Formula	Space group	Method	Result	measured
Pb8Tb18MgI18	P-3m1	r²SCAN+rVV10	crystallographic density Dx 7.16 g/cm^3; energy relative to the most stable decomposition products 34 meV atom⁻¹; electronic DOS g(EF) 0.24 per eV per atom	-
neodymium copper oxide NdCuO3	No. 57	r2SCAN	crystallographic density Dx 6.40 g/cm^3; energy relative to the most stable decomposition products 8 meV atom⁻¹	-
titanium antimonide TiSb2	No. 62	r²SCAN+rVV10	crystallographic density Dx 7.44 g/cm^3; energy relative to the most stable decomposition products 68 meV atom⁻¹; cohesion energy 3.89 eV atom⁻¹; electronic DOS g(EF) 0.22 per eV per atom	-
α-Bi2O3	-	r²SCAN+U	crystallographic density Dx 9.27 g/cm^3; energy relative to the most stable decomposition products -44 meV atom⁻¹	density 9.371 g/cm³ (α (bismite), 298 K, X-ray density)